Computed values

Compound; System; Method; Remark; Result
interstitial Cl in amorphous In-Ga-Zn oxide (In:Ga:Zn = 1:3:2); mean over sites; DFT-HSE06; "a learned potential made the glass; not checked against measurements; a lower hop is often missed; one hop doesn't show how mobile it is"; smallest single-hop migration energy barrier for Cl at charge -1 1.34 eV
O interstitial in amorphous In-Zn-O (In:Zn = 5:1); mean of the values at the individual sites; DFT-HSE06; "a learned potential made the glass; not checked against measurements; it may sooner change its charge at most sites; a lower hop is often missed"; "lowest single-hop barrier (charge -2, the spare oxide ion moves on) 0.86 eV; lowest single-hop barrier (charge 0, the O-O bond passes to another pair of O) 1.52 eV"
chlorine incorporated in place of oxygen in an amorphous Ga-Zn-O network (Ga-to-Zn ratio of 5 to 1); mean of the values at the individual sites; HSE06 (relaxed in HSE06); "a learned potential made the glass; not checked against measurements; a lower hop is often missed; one hop doesn't show how mobile it is"; smallest single-hop migration energy barrier for Cl at charge +1 1.64 eV
an O vacancy in amorphous In2O3 (in cells of 150 atoms); mean over sites; HISS; "a learned potential made the glass; not checked against measurements"; minimum activation energy for a single vacancy jump, charge state +2 0.59 eV
oxygen vacancy in amorphous indium–gallium–zinc oxide (In:Ga:Zn atomic ratio 3:1:2); mean of the values at the individual sites; HISS; "a learned potential made the glass; not checked against measurements; only 10 of 28 sites gave a value; in r2SCAN it would probably ionise first at most sites; a larger cell would probably lower r2SCAN's barrier at most sites"; minimum activation energy for a single vacancy jump, charge state 0 2.13 eV
H interstitial in amorphous In-Sn-O (In:Sn = 5:1); mean of the values at the individual sites; HSE06 (relaxed in HSE06); "a learned potential made the glass; not checked against measurements; in r2SCAN it would probably ionise first at most sites; a larger cell would probably lower r2SCAN's barrier at some sites"; smallest activation energy for an elementary H jump between metal cations, charge state -1 0.82 eV
interstitial N2 molecule in amorphous In-Ga-Zn oxide (In:Ga:Zn = 4:1:1); averaged over sites lining the voids; DFT-HSE06; "a learned potential made the glass; not checked against measurements; a lower hop is often missed; one hop doesn't show how mobile it is"; barrier height of the easiest single hop of N2 to a new site, charge state 0 1.92 eV
interstitial O in amorphous In-Ga-Zn-O with an In:Ga:Zn atomic ratio of 10:1:1; mean over 4 sites with 3 In + 1 Zn around the defect's anion; DFT-HSE06; "a learned potential made the glass; not checked against measurements; it may sooner change its charge at most sites; a lower hop is often missed"; lowest single-hop barrier (charge -2, the spare oxide ion moves on) 1.16 eV
oxygen vacancy in amorphous In–Ga–O (In:Ga = 1:5); mean of the values at the individual sites; DFT-r2SCAN; "a learned potential made the glass; not checked against measurements"; minimum activation energy for a single vacancy jump, charge state +2 0.74 eV
single N2 molecule in an interstitial position in amorphous 1:2 In-Zn oxide; averaged over sites lining the voids; DD-PBE0; "a learned potential made the glass; not checked against measurements; a lower hop is often missed; one hop doesn't show how mobile it is"; barrier height of the easiest single hop of N2 to a new site, charge state 0 1.69 eV
H interstitial in amorphous In-Si-O (In:Si = 14:1); mean of the values at the individual sites; HISS; "a learned potential made the glass; not checked against measurements"; E_a,min (single proton hop to another O, q = +1) 0.72 eV
one H sitting in an O vacancy of amorphous In-Nb oxide having In:Nb = 5:1; mean of the values at the individual sites; HISS; "a learned potential made the glass; not checked against measurements"; "E_a,min of the single hop from H on metal to hydroxyl, q = +1 1.50 eV; smallest activation energy for an elementary H jump between metal cations, charge state +1 1.57 eV"